1. SrCaAl in Cmcm: r2SCAN interband part of Im ε(ω) at a photon energy of 0.5 eV 36, interband part of Im ε(ω) at a photon energy of 0.75 eV 48, interband part of Im ε(ω) at a photon energy of 1 eV 28, interband part of Im ε(ω) at a photon energy of 1.25 eV 19, interband part of Im ε(ω) at a photon energy of 1.5 eV 14, interband part of Im ε(ω) at a photon energy of 2 eV 9.2
2. Ba2Pd5Si4 in Fmmm: r2SCAN average volume per atom 20.3 Å^3/atom
3. ZrIr2In7 in I4/mmm: r2SCAN wavelength of the reflectance dip 420 nm, R at the reflectance dip 47 %
4. cubic double perovskite Ba2ZnReO6: r2SCAN opposite-spin valence band edge below the VBM 2.42 eV, opposite-spin CBM relative to the overall CBM 0.21 eV
5. YCuSnS3 in Cmcm: r2SCAN average volume per atom 21.2 Å^3/atom
6. ScCr6GaGe5 in Pm: r2SCAN mean Bader basin volume V_Bader of Sc 11.5 Å^3, mean Bader basin volume V_Bader of Cr 12.1 Å^3, mean Bader basin volume V_Bader of Ga 16.1 Å^3, mean Bader basin volume V_Bader of Ge 19.7 Å^3
7. Ba2Al7Sn in P-4m2: r2SCAN colour parameter L* 83, a* (CIELAB colour) -1, b* (CIELAB color) -2, CIELAB chroma 2
8. EuRu2GeAs in I4mm: r2SCAN principal component of the electric field gradient at the arsenic site 8.46 ×10²¹ V/m², As quadrupolar asymmetry parameter ηQ 0.00, As quadrupolar coupling magnitude 63.6 MHz, highest NQR transition frequency for As 31.8 MHz